HfB2 (P6/mmm), N trapped at a vacancy of Hf | DFT (r2SCAN) (remark: not checked against measurements) | log₁₀ c_v for 50% N trapping at 100 °C (c_v in vacancies per host atom): -14.9 | log₁₀ c_v for 50% N trapping at 400 °C (c_v in vacancies per host atom): -8.6 | log₁₀ c_v for 50% N trapping at 800 °C (c_v in vacancies per host atom): -5.8